WGa15Se40 in P1, triclinic by r2SCAN+rVV10 → bulk modulus 19 GPa
Zn4Ag8Ca in I4/mmm, tetragonal by PBEsol → bulk modulus 99 GPa
GaLaGe2O7 in P21/c, monoclinic by r2SCAN → bulk modulus 140 GPa
Sn3Zn2Ca3 in Cmcm, orthorhombic by r2SCAN → bulk modulus 48 GPa
MnCrB2 in Amm2, orthorhombic by r2SCAN → bulk modulus 258 GPa
IrLa2O6 in P21/c, monoclinic by r2SCAN → bulk modulus 81 GPa
Al2Te4O11 in P1, triclinic by r2SCAN+D4 → bulk modulus 25 GPa
NiMg3O4 in Pm-3m, cubic by r2SCAN+U → bulk modulus 175 GPa